## BaSc3Al8 intermetallic (P3m1)
PBEsol results
elastic stiffness coefficient c33: 87.85 GPa
elastic stiffness coefficient c44: 49.74 GPa
ν_H: 0.252
polycrystalline longitudinal sound velocity: 6.086 km/s
transverse sound velocity v_t of the polycrystalline aggregate: 3.505 km/s
Debye temperature from elastic wave velocities: 430.9 K

## MnCrAl intermetallic (P4/nmm)
HSE06 results
elastic stiffness coefficient c33: 335.2 GPa
elastic stiffness coefficient c44: 144.2 GPa
ν_H: 0.220
polycrystalline longitudinal sound velocity: 7.895 km/s
transverse sound velocity v_t of the polycrystalline aggregate: 4.732 km/s
Debye temperature from elastic wave velocities: 686.1 K

## MnAlSn intermetallic (I4mm)
BEEF-vdW results
elastic stiffness coefficient c33: 174.1 GPa
elastic stiffness coefficient c44: 108.3 GPa
ν_H: 0.222
polycrystalline longitudinal sound velocity: 5.717 km/s
transverse sound velocity v_t of the polycrystalline aggregate: 3.418 km/s
Debye temperature from elastic wave velocities: 449.9 K

## La2RhNiB2N2 (P-4m2)
PBEsol results
elastic stiffness coefficient c33: 287.8 GPa
elastic stiffness coefficient c44: 71.38 GPa
ν_H: 0.308
polycrystalline longitudinal sound velocity: 6.009 km/s
transverse sound velocity v_t of the polycrystalline aggregate: 3.167 km/s
Debye temperature from elastic wave velocities: 446.8 K

## Ti4C2GeAl (P-6m2)
PBEsol results
elastic stiffness coefficient c33: 295.8 GPa
elastic stiffness coefficient c44: 125.7 GPa
ν_H: 0.194
polycrystalline longitudinal sound velocity: 8.014 km/s
transverse sound velocity v_t of the polycrystalline aggregate: 4.939 km/s
Debye temperature from elastic wave velocities: 684.5 K

## Sc3Te2Se (P-3m1)
LDA results
elastic stiffness coefficient c33: 112.4 GPa
elastic stiffness coefficient c44: 64.80 GPa
ν_H: 0.287
polycrystalline longitudinal sound velocity: 4.811 km/s
transverse sound velocity v_t of the polycrystalline aggregate: 2.631 km/s
Debye temperature from elastic wave velocities: 310.8 K

## Sr3W2O9 (R-3m)
PBEsol results
elastic stiffness coefficient c33: 195.0 GPa
elastic stiffness coefficient c44: 52.36 GPa
ν_H: 0.271
polycrystalline longitudinal sound velocity: 5.398 km/s
transverse sound velocity v_t of the polycrystalline aggregate: 3.026 km/s
Debye temperature from elastic wave velocities: 429.4 K

## Sr2Pt3Ge (strontium platinum germanide) (R-3m)
PBEsol results
elastic stiffness coefficient c33: 182.3 GPa
elastic stiffness coefficient c44: 23.54 GPa
ν_H: 0.340
polycrystalline longitudinal sound velocity: 3.804 km/s
transverse sound velocity v_t of the polycrystalline aggregate: 1.873 km/s
Debye temperature from elastic wave velocities: 232.8 K

## Ti5Ir intermetallic (P4/mmm)
PBEsol results
elastic stiffness coefficient c33: 160.1 GPa
elastic stiffness coefficient c44: 84.13 GPa
ν_H: 0.311
polycrystalline longitudinal sound velocity: 5.460 km/s
transverse sound velocity v_t of the polycrystalline aggregate: 2.861 km/s
Debye temperature from elastic wave velocities: 379.1 K

## Ti2V3Cu (R-3m)
PBEsol results
elastic stiffness coefficient c33: 311.1 GPa
elastic stiffness coefficient c44: 78.29 GPa
ν_H: 0.304
polycrystalline longitudinal sound velocity: 6.545 km/s
transverse sound velocity v_t of the polycrystalline aggregate: 3.472 km/s
Debye temperature from elastic wave velocities: 479.2 K

## RbScSnBr6 (P312)
PBEsol results
elastic stiffness coefficient c33: 9.20 GPa
elastic stiffness coefficient c44: 5.28 GPa
ν_H: 0.356
polycrystalline longitudinal sound velocity: 2.156 km/s
transverse sound velocity v_t of the polycrystalline aggregate: 1.021 km/s
Debye temperature from elastic wave velocities: 102.1 K

## MgLa2Zn3Al4 intermetallic (P-4m2)
HSE06 results
elastic stiffness coefficient c33: 111.1 GPa
elastic stiffness coefficient c44: 59.80 GPa
ν_H: 0.205
polycrystalline longitudinal sound velocity: 5.289 km/s
transverse sound velocity v_t of the polycrystalline aggregate: 3.221 km/s
Debye temperature from elastic wave velocities: 383.8 K

## ZrTi2SSe5 (P3m1)
rVV10 results
elastic stiffness coefficient c33: 44.77 GPa
elastic stiffness coefficient c44: 12.39 GPa
ν_H: 0.242

## SrCu2Ga3 intermetallic (P6/mmm)
PBEsol results
elastic stiffness coefficient c33: 176.6 GPa
elastic stiffness coefficient c44: 57.76 GPa
direction-averaged Drude plasma frequency: 6.018 eV
in-plane Drude plasma frequency: 6.006 eV
free-carrier plasma energy in the c direction: 6.042 eV
orientation-averaged ρλ product: 13.06 10⁻¹⁶ Ω m²

## TiHg2Cu3 intermetallic (P-3m1)
PBEsol results
elastic stiffness coefficient c33: 205.8 GPa
elastic stiffness coefficient c44: 25.41 GPa
ν_H: 0.405
polycrystalline longitudinal sound velocity: 3.720 km/s
transverse sound velocity v_t of the polycrystalline aggregate: 1.488 km/s
Debye temperature from elastic wave velocities: 203.7 K

## Ba3Sn2S7 (barium tin sulfide) (I4/mmm)
PBEsol results
elastic stiffness coefficient c33: 106.3 GPa
elastic stiffness coefficient c44: 18.68 GPa
ν_H: 0.323
polycrystalline longitudinal sound velocity: 4.204 km/s
transverse sound velocity v_t of the polycrystalline aggregate: 2.148 km/s
Debye temperature from elastic wave velocities: 241.9 K